{"compound": "CsNaSn2 intermetallic", "space_group": "#14", "method": "r²SCAN, from the elastic constants", "polycrystalline P-wave velocity VP [km/s]": 2.40, "polycrystalline shear wave velocity vs [km/s]": 1.33, "elastic Debye temperature [K]": 129}
{"compound": "LaIr2P2 (lanthanum iridium phosphide)", "space_group": "#139", "method": "DFT (PBE)", "magnetization M [Bohr magnetons per atom]": 0.0}
{"compound": "Ba2MnCrO6 (barium manganese chromium oxide)", "space_group": "#225", "method": "r²SCAN+U", "crystallographic density Dx [g cm⁻³]": 6.61, "energy above the convex hull of competing phases [meV per atom]": 131, "density of states at the Fermi energy [per eV per atom]": 0.24}
{"compound": "K2V2Br5F", "space_group": "P21", "method": "r2SCAN meta-GGA", "maximum local magnetic moment [Bohr magnetons]": 2.18, "saturation magnetic polarisation Js [T]": 0.00, "magnetic energy difference ΔE = E_other − EFM (lowest-energy other order) [meV per magnetic atom]": -102}
{"compound": "Si2SbH7", "space_group": "#31", "method": "r²SCAN+D4", "crystallographic density Dx [g cm⁻³]": 2.02, "energy above the convex hull of competing phases [meV per atom]": 74}
{"compound": "DyPtP", "space_group": "P-6m2", "method": "DFT (PBE)", "remark": "4f moments left out", "magnetization M [Bohr magnetons per atom]": 0.0}
{"compound": "Rb2HgF4", "space_group": "I4/mmm", "method": "HSE06 hybrid DFT", "computed Eg (direct) [eV]": 5.26}
{"compound": "BiBO3", "space_group": "#160", "method": "r²SCAN+rVV10", "ΔHf [eV/atom]": -2.0}
{"compound": "In2Te3 (indium telluride)", "space_group": "#12", "method": "HSE06 hybrid DFT", "computed bandgap energy [eV]": 1.1, "observed": "In2Te3 (α, F-43m): band gap = 1.2 eV (0 K)"}
{"compound": "Li14N5 (lithium nitride)", "space_group": "#166", "method": "r2SCAN meta-GGA", "ΔHf [eV/atom]": -0.4}
{"compound": "Cs2AgFeF6 (cesium silver iron fluoride)", "space_group": "#225", "method": "DFT (PBE)", "crystallographic density Dx [g cm⁻³]": 4.94, "energy above the convex hull of competing phases [meV per atom]": -5, "crystal binding energy relative to isolated atoms [eV/atom]": 3.83}
{"compound": "Lu2Co3Ir", "space_group": "P63/mmc", "method": "r2SCAN meta-GGA", "computed bandgap energy [eV]": 0.0}
{"compound": "ZnBe3ReN5 (zinc beryllium rhenium nitride)", "space_group": "#9", "method": "r²SCAN+rVV10", "crystallographic density Dx [g cm⁻³]": 6.27, "energy above the convex hull of competing phases [meV per atom]": 30, "crystal binding energy relative to isolated atoms [eV/atom]": 5.20}
{"compound": "RbCr3As3 (rubidium chromium arsenide)", "space_group": "#11", "method": "HSE06 hybrid DFT", "computed bandgap energy [eV]": 0.0}
{"compound": "Cs4CaCdSe4 (cesium calcium cadmium selenide)", "space_group": "#23", "method": "HSE06, on r²SCAN+rVV10's cells", "dE_g/dP (HSE06) [meV per GPa]": 157, "HSE06 band gap volume deformation potential [eV]": -3.22}
{"compound": "rutile MnF2", "space_group": "#136", "method": "r2SCAN meta-GGA", "maximum local magnetic moment [Bohr magnetons]": 4.22, "saturation magnetic polarisation Js [T]": 0.00, "magnetic energy difference ΔE = E_other − EFM (lowest-energy other order) [meV per magnetic atom]": -32, "observed": "ordered moment = 5 μB (rutile, for Mn)"}